First-principles data

formula & space group & system & functional & result & observed \\
\hline
RbZnAuS2 & Cmme & - & r2SCAN+rVV10 & mass per unit volume 5.62 g/cm3; energy above the lowest-energy combination of other phases 9 meV per atom; crystal binding energy relative to isolated atoms 3.39 eV atom⁻¹ & - \\
Mn2IrPt & P4/mmm & - & r²SCAN & mass per unit volume 14.59 g/cm3; energy above the lowest-energy combination of other phases 48 meV per atom; crystal binding energy relative to isolated atoms 5.38 eV atom⁻¹; DOS at EF 0.78 per eV per atom & - \\
Mg2BeSe3 & Cmc21 & - & r2SCAN+rVV10 & mass per unit volume 3.59 g/cm3; energy above the lowest-energy combination of other phases 43 meV per atom; crystal binding energy relative to isolated atoms 3.86 eV atom⁻¹ & - \\
SnCl2 & Pmn21 & - & r2SCAN+rVV10 & mass per unit volume 3.68 g/cm3; energy above the lowest-energy combination of other phases 34 meV per atom; crystal binding energy relative to isolated atoms 3.21 eV atom⁻¹ & SnCl2 (Pnma): density = 3.95 g/cm³ (given as specific gravity), cohesive energy = 870.6 kJ/mol (atomisation enthalpy at 298 K) \\
LaPtAg & Pnma & - & r²SCAN & mass per unit volume 10.78 g/cm3; energy above the lowest-energy combination of other phases -3 meV per atom; crystal binding energy relative to isolated atoms 5.01 eV atom⁻¹; DOS at EF 0.44 per eV per atom & - \\
Na2MgGaF7 weberite & - & - & r²SCAN & mass per unit volume 3.40 g/cm3; energy above the lowest-energy combination of other phases -3 meV per atom; crystal binding energy relative to isolated atoms 4.40 eV atom⁻¹ & - \\
Rb2NbBr6Cl & Fd-3m & no spin & r²SCAN & mass per unit volume 3.54 g/cm3; crystal binding energy relative to isolated atoms 3.17 eV atom⁻¹ & - \\
SmSb2Te & Cmcm & - & r²SCAN & mass per unit volume 7.07 g/cm3; DOS at EF 0.404 per eV per atom & - \\